Simulation summary

Compound; Symmetry; Method; Formation energy from the elements [eV per atom]
CsRbTeO₃; #173; PBE; -1.45
ThFeP₂; #66; r²SCAN; -0.93